When interstitial Mg in beta-Si3N4 (P63/m) (charge +2, no free-carrier scattering, averaged over directions) is calculated with HSE06 (partly with r2SCAN force constants) + T-matrix and Boltzmann transport (remark: the same calculation in r2SCAN missed its lab check on dopants that give free carriers; the defect's scattering is probably a little low; this method makes the pure crystal's conductivity far too high; a defect's relative effect may be much too large; rough, as an atom is too loosely held to be harmonic), the threshold defect concentration (lowering the lattice thermal conductivity at 300 K by 10%) is 2.2e+19 cm⁻³ and the threshold defect concentration (lowering the lattice thermal conductivity at 300 K by 50%) is 3.1e+20 cm⁻³.
When substitutional vanadium in carbon (Fd-3m) (defect charge +1, V in a relaxed off-site position, scattering by free carriers excluded) is calculated with r2SCAN + T-matrix and Boltzmann transport (remark: this method missed its lab check on dopants that give free carriers), the threshold defect concentration (lowering the lattice thermal conductivity at 300 K by 10%) is 1.3e+18 cm⁻³ and the threshold defect concentration (lowering the lattice thermal conductivity at 300 K by 50%) is 1.9e+19 cm⁻³.
When a lanthanum-on-aluminum substitution in zinc-blende aluminum arsenide (F-43m) (electrically neutral) is calculated with HSE06 (partly with r2SCAN force constants) + T-matrix and Boltzmann transport (remark: the same calculation in r2SCAN missed its lab check; from a small supercell, whose images affect the defect strongly), the threshold defect concentration (lowering the lattice thermal conductivity at 300 K by 10%) is 1.7e+18 cm⁻³ and the threshold defect concentration (lowering the lattice thermal conductivity at 300 K by 50%) is 2.4e+19 cm⁻³.
When a nickel-on-carbon substitution in 4H-silicon carbide (4H polytype, C k site, charge state +2, off-site Ni resembling an interstitial-vacancy pair, free-carrier scattering neglected, directionally averaged) is calculated with PBEsol (partly with r2SCAN force constants) + T-matrix and Boltzmann transport (remark: the same calculation in r2SCAN missed its lab check on dopants that give free carriers; the defect's scattering is probably a little low; from a small supercell, whose images affect the defect strongly), the threshold defect concentration (lowering the lattice thermal conductivity at 300 K by 10%) is 1.5e+18 cm⁻³ and the threshold defect concentration (lowering the lattice thermal conductivity at 300 K by 50%) is 2.6e+19 cm⁻³.
When Si on Be's site in wurtzite BeO (P63mc) (neutral, averaged over directions) is calculated with r2SCAN + T-matrix and Boltzmann transport (remark: this method missed its lab check), the threshold defect concentration (lowering the lattice thermal conductivity at 300 K by 10%) is 4.6e+18 cm⁻³ and the threshold defect concentration (lowering the lattice thermal conductivity at 300 K by 50%) is 5e+19 cm⁻³.
When a gold-on-indium substitution in zinc-blende indium phosphide (q = -2, no scattering by free electrons or holes) is calculated with PBEsol (partly with r2SCAN force constants) + T-matrix and Boltzmann transport (remark: the same calculation in r2SCAN missed its lab check on dopants that give free carriers; the defect's scattering is probably a little low), the threshold defect concentration (lowering the lattice thermal conductivity at 300 K by 10%) is 1.3e+18 cm⁻³ and the threshold defect concentration (lowering the lattice thermal conductivity at 300 K by 50%) is 4.1e+19 cm⁻³.
We ran HSE06 (partly with r2SCAN force constants) + T-matrix and Boltzmann transport on a chlorine-on-nitrogen substitution in c-boron nitride (q = +2, no scattering by free electrons or holes) (remark: the same calculation in r2SCAN missed its lab check on dopants that give free carriers; the defect's scattering is probably a little low; from a small supercell, whose images affect the defect strongly) and found that its threshold defect concentration (lowering the lattice thermal conductivity at 300 K by 10%) is 6.3e+18 cm⁻³ and its threshold defect concentration (lowering the lattice thermal conductivity at 300 K by 50%) is 1.2e+20 cm⁻³.
We ran HSE06 (partly with r2SCAN force constants) + T-matrix and Boltzmann transport on a cobalt-on-aluminum substitution in w-aluminum nitride (charge state -1, 3 unpaired electrons, free-carrier scattering neglected, directionally averaged) (remark: the same calculation in r2SCAN missed its lab check on dopants that give free carriers; the defect's scattering is probably a little low; leaves out scattering by the defect's spin or reorientation) and found that its threshold defect concentration (lowering the lattice thermal conductivity at 300 K by 10%) is 5.6e+18 cm⁻³ and its threshold defect concentration (lowering the lattice thermal conductivity at 300 K by 50%) is 1e+20 cm⁻³.